Simulation summary

indium zinc oxide (amorphous, 1 In per 3 Zn), O atom (bonded to 1 In and 3 Zn at 1.95 to 2.28 Å) (the lower in coupling of 2 such), no defects, quench #5 / LAK on r2SCAN geometries (remark: such values missed their lab check; a learned potential made the glass) / quadrupole coupling C_Q of ¹⁷O 2.68 MHz
a-In–Ga–Zn–O with cation ratio In:Ga:Zn = 2:3:1, O atom (bonded to 1 In, 2 Ga and 1 Zn at 1.87 to 2.20 Å), no defects, quench #8 / LAK on r2SCAN geometries (remark: such values missed their lab check; a learned potential made the glass) / quadrupole coupling C_Q of ¹⁷O 3.08 MHz
indium gallium oxide (amorphous, 1 In per 5 Ga), O atom (bonded to 3 Ga; 2.33 Å from the defect) at an O vacancy holding one H (charge -1; as H on metal; the missing O was bonded to 4 Ga; nearest metals Ga at 1.4 Å, Ga at 1.8 Å, Ga at 2.3 Å, Ga at 2.5 Å and Ga at 3.3 Å) / HSE06 on r2SCAN geometries (remark: such values missed their lab check; a learned potential made the glass; it may ionize in a larger cell; metals trap two of the electrons, and in HSE06 such forms are almost never as stable as charge +1; the sign means little, as η is near 1) / quadrupole coupling C_Q of ¹⁷O -5.60 MHz
a-In–Ga–Zn–O with cation ratio In:Ga:Zn = 2:1:2, O atom (bonded to 2 In and 1 Ga; 2.56 Å from the defect) at interstitial H (charge +1; as a hydroxyl; nearest metals In at 2.5 Å, In at 2.5 Å, In at 2.7 Å, Zn at 3.0 Å and In at 3.3 Å) / HSE06 on r2SCAN geometries (remark: such values missed their lab check; a learned potential made the glass) / quadrupole coupling C_Q of ¹⁷O 5.49 MHz
a-In–Ga–Zn–O with cation ratio In:Ga:Zn = 2:1:3, O atom (bonded to 3 In and 1 Zn; 2.26 Å from the defect) at an O vacancy (charge +2; the missing O was bonded to 1 In, 1 Ga and 2 Zn; nearest metals Zn at 2.2 Å, Ga at 2.3 Å, Zn at 2.4 Å, In at 2.6 Å and Zn at 3.4 Å) / HSE06 on r2SCAN geometries (remark: such values missed their lab check; a learned potential made the glass) / quadrupole coupling C_Q of ¹⁷O 2.73 MHz
gallium zinc oxide (amorphous, 5 Ga per 1 Zn), O atom (bonded to 3 Ga at 1.83 to 1.91 Å), no defects, quench #5 / LAK on r2SCAN geometries (remark: such values missed their lab check; a learned potential made the glass) / quadrupole coupling C_Q of ¹⁷O 5.18 MHz
a-In–Ga–Zn–O with cation ratio In:Ga:Zn = 1:3:6, O atom (bonded to 1 In and 3 Zn; 3.39 Å from the defect) at an O vacancy holding one H (charge -1; as H on metal; the missing O was bonded to 1 Ga and 3 Zn; nearest metals Zn at 1.5 Å, Ga at 1.7 Å, Zn at 2.0 Å, Zn at 2.3 Å and Ga at 3.4 Å) / LAK on r2SCAN geometries (remark: such values missed their lab check; a learned potential made the glass; metals trap two of the electrons, and in HSE06 such forms are almost never as stable as charge +1) / quadrupole coupling C_Q of ¹⁷O 1.39 MHz
indium zinc oxide (amorphous, 2 In per 1 Zn), O atom (bonded to 4 In; 3.16 Å from the defect) at interstitial H (charge -1; as H on metal; nearest metals In at 1.9 Å, In at 2.0 Å, In at 2.2 Å, In at 3.0 Å and Zn at 3.3 Å) / LAK on r2SCAN geometries (remark: such values missed their lab check; a learned potential made the glass; usually not the lowest form at this charge; includes a lasting rearrangement of the glass) / quadrupole coupling C_Q of ¹⁷O 3.03 MHz